Computed values

## tetragonal F4 Li2 Sr1 (No. 97)
r2SCAN meta-GGA results
capacity for Li of the first step of oxidation: 302 mAh/g
capacity for Li of the first step of reduction: 881 mAh/g